With HSE06, we obtain for Mg₅MnS₆ [#12] a unit-cell parameter a of 6.368 angstrom, a b-axis lattice constant of 11.03 angstrom and a unit cell dimension c of 6.367 angstrom.
Calculations on ScHf₅N₆ [#12] with r²SCAN yield a unit-cell parameter a of 5.531 angstrom, a b-axis lattice constant of 9.596 angstrom and a unit cell dimension c of 5.529 angstrom.
With r²SCAN, we obtain for K substituting for Ba in BaSrPt2Ga2 [P-3m1] (1 in 4) (remark: doubtful: the k-mesh, or the interpolation on it, may be too coarse) a unit-cell parameter a of 4.322 angstrom, a unit cell dimension c of 9.408 angstrom, an average distance from the dopant site to its 12 nearest neighbors of 3.529 angstrom and an atomic volume change ΔΩ/Ω_0 of 0.606 %.
Calculations on a W dopant on a Ta site in A15 Ta₃Au (1 in 24) with r²SCAN yield a unit-cell parameter a of 5.204 angstrom, an average distance from the dopant site to its 14 nearest neighbors of 3.007 angstrom and an atomic volume change ΔΩ/Ω_0 of -0.398 %.
Calculations on SnGeTe2 [Cm] with HSE06 yield a unit-cell parameter a of 7.858 angstrom, a b-axis lattice constant of 4.317 angstrom and a unit cell dimension c of 28.54 angstrom.
With r²SCAN, we obtain for a Cu dopant on a Cr site in WMo₂Cr [#216] (1 in 8) a unit-cell parameter a of 6.179 angstrom, an average distance from the dopant site to its 8 nearest neighbors of 2.718 angstrom and an atomic volume change ΔΩ/Ω_0 of -0.132 %.
With GGA-PBEsol, we obtain for Mn substituting for Ni in FeNi2 [P-3m1] (1 in 18) a unit-cell parameter a of 2.470 angstrom, a unit cell dimension c of 6.090 angstrom, an average distance from the dopant site to its 12 nearest neighbors of 2.491 angstrom and an atomic volume change ΔΩ/Ω_0 of 0.838 %.
With r²SCAN, we obtain for MoWO6 [P4mm] a unit-cell parameter a of 5.295 angstrom and a unit cell dimension c of 4.014 angstrom.
Calculations on a Cr dopant on a Si site in CoNiSi [#62] (1 in 8) with GGA-PBEsol yield a unit-cell parameter a of 4.868 angstrom, a b-axis lattice constant of 3.657 angstrom, a unit cell dimension c of 7.041 angstrom, an average distance from the dopant site to its 10 nearest neighbors of 2.394 angstrom and an atomic volume change ΔΩ/Ω_0 of 0.017 %.
Calculations on Hf₇TiZn₂Ge₂C₄ [#156] (middle pair) with r²SCAN yield a unit-cell parameter a of 6.512 angstrom, a unit cell dimension c of 13.73 angstrom and a d_min(Ti–Ti) of 4.366 angstrom.
Calculations on a Zr dopant on a Ce site in CeCoGe₃ [#107] (1 in 5) with r²SCAN yield a unit-cell parameter a of 4.265 angstrom, a unit cell dimension c of 9.675 angstrom, an average distance from the dopant site to its 17 nearest neighbors of 3.227 angstrom and an atomic volume change ΔΩ/Ω_0 of -1.220 %.
Calculations on Ba₃ScHf₂O₉ [#164] with GGA-PBEsol yield a unit-cell parameter a of 5.878 angstrom and a unit cell dimension c of 7.207 angstrom.
With HSE06, we obtain for Ca₄N₂ClI [#166] a unit-cell parameter a of 3.728 angstrom, a unit cell dimension c of 41.67 angstrom, a mass density of 3.482 g/cm^3, an average nearest-neighbor distance ⟨d_NN⟩ of 2.632 angstrom and a shortest interatomic contact of 2.466 angstrom.
Calculations on PdAl₅ [#140] with r²SCAN yield a unit-cell parameter a of 6.358 angstrom and a unit cell dimension c of 9.975 angstrom.
Calculations on an Au dopant on a Pt site (site 2 of 2) in RhPt₄Pd₇ [#164] (25% Au) with r²SCAN yield a unit-cell parameter a of 2.767 angstrom, a unit cell dimension c of 27.32 angstrom, an average distance from the dopant site to its 12 nearest neighbors of 2.819 angstrom and an atomic volume change ΔΩ/Ω_0 of 1.244 %.
With r²SCAN, we obtain for Au7In3 [P-3c1] a unit-cell parameter a of 12.40 angstrom and a unit cell dimension c of 8.643 angstrom.
Calculations on a Zr dopant on a Nb site in Cr₂TaNbC₄ [#166] (1 in 4) with GGA-PBEsol yield a unit-cell parameter a of 3.080 angstrom, a unit cell dimension c of 28.71 angstrom, an average distance from the dopant site to its 6 nearest neighbors of 2.248 angstrom and an atomic volume change ΔΩ/Ω_0 of 0.870 %.
Calculations on a substitutional Si atom in Pd (1 in 27) with r²SCAN yield a unit-cell parameter a of 3.896 angstrom, an average distance from the dopant site to its 12 nearest neighbors of 2.710 angstrom and an atomic volume change ΔΩ/Ω_0 of -0.788 %.
Calculations on Mg₂TiSn [#123] with r²SCAN yield a unit-cell parameter a of 4.228 angstrom and a unit cell dimension c of 4.416 angstrom.
With r²SCAN, we obtain for SrAg₃Al₂ [#191] a unit-cell parameter a of 5.792 angstrom and a unit cell dimension c of 4.266 angstrom.
With r²SCAN, we obtain for Cd₆Hg₄Zn₂SbSe₁₁ [#8] a unit-cell parameter a of 14.86 angstrom, a b-axis lattice constant of 8.550 angstrom and a unit cell dimension c of 13.00 angstrom.
With GGA-PBEsol, we obtain for a Zn dopant on a Fe site (site 3 of 3) in Ba₃TiFe₂O₉ [#164] (1 in 4) a unit-cell parameter a of 5.621 angstrom, a unit cell dimension c of 13.67 angstrom, an average distance from the dopant site to its 6 nearest neighbors of 2.081 angstrom and an atomic volume change ΔΩ/Ω_0 of 1.216 %.
Calculations on As substituting for S (site 3 of 6) in Ge3Bi2S6 [Cm] (1 in 18) with r2SCAN+rVV10 yield a unit-cell parameter a of 6.645 angstrom, a b-axis lattice constant of 3.837 angstrom, a unit cell dimension c of 19.97 angstrom, an average distance from the dopant site to its 3 nearest neighbors of 2.781 angstrom and an atomic volume change ΔΩ/Ω_0 of 0.108 %.
With r²SCAN, we obtain for a S dopant on a N site (4-fold site) in Nb₄N₅ [#87] (1 in 20) a unit-cell parameter a of 6.976 angstrom, a unit cell dimension c of 4.280 angstrom, an average distance from the dopant site to its 4 nearest neighbors of 2.371 angstrom and an atomic volume change ΔΩ/Ω_0 of 2.820 %.
Calculations on SrMoF6 [Fm-3m] with r²SCAN yield a unit-cell parameter a of 8.735 angstrom.
With r²SCAN, we obtain for Hf6NbC4N3 [Cm] a unit-cell parameter a of 5.624 angstrom, a b-axis lattice constant of 3.247 angstrom and a unit cell dimension c of 18.50 angstrom.
With r²SCAN, we obtain for NaH [#225] a unit-cell parameter a of 4.782 angstrom, a mass density of 1.458 g/cm^3, an average nearest-neighbor distance ⟨d_NN⟩ of 2.391 angstrom and a shortest interatomic contact of 2.391 angstrom. In the lab, it shows a = 4.89 Å (rock salt) and a density of 1.4 g/cm³ (rock-salt).
Calculations on Ga substituting for Ge in Ti2GeN [R-3m] (1 in 7) with r²SCAN yield a unit-cell parameter a of 3.027 angstrom, a unit cell dimension c of 19.57 angstrom, an average distance from the dopant site to its 12 nearest neighbors of 2.869 angstrom and an atomic volume change ΔΩ/Ω_0 of -0.061 %.
With GGA-PBEsol, we obtain for a thin (010)-oriented layer of LaYIrGa (about 10 Å thick (on the ordered crystal's own axes)) a unit-cell parameter a of 4.352 angstrom, a b-axis lattice constant of 10.32 angstrom, an average nearest-neighbor distance ⟨d_NN⟩ of 2.706 angstrom and a distance between the outermost atomic planes of 8.472 angstrom.
With r²SCAN, we obtain for an In dopant on a Si site in TiSiC₂ [#186] (1 in 8) a unit-cell parameter a of 3.260 angstrom, a unit cell dimension c of 10.48 angstrom, an average distance from the dopant site to its 4 nearest neighbors of 2.192 angstrom and an atomic volume change ΔΩ/Ω_0 of 3.113 %.
With r²SCAN, we obtain for InSn5 [Cmmm] a unit-cell parameter a of 4.434 angstrom, a b-axis lattice constant of 14.10 angstrom, a unit cell dimension c of 5.213 angstrom, a mass density of 7.217 g/cm^3, an average nearest-neighbor distance ⟨d_NN⟩ of 3.226 angstrom and a shortest interatomic contact of 3.223 angstrom.
With r²SCAN, we obtain for Si substituting for Al (site 1 of 4) in Ag5Cu2Al7 [P-6m2] (14.3% Si) (remark: doubtful: the cells may differ in a second way, such as a distortion that only some of them made, so their differences needn't come from the stated change) a unit-cell parameter a of 2.885 angstrom, a unit cell dimension c of 30.12 angstrom, an average distance from the dopant site to its 12 nearest neighbors of 2.766 angstrom and an atomic volume change ΔΩ/Ω_0 of -0.415 %.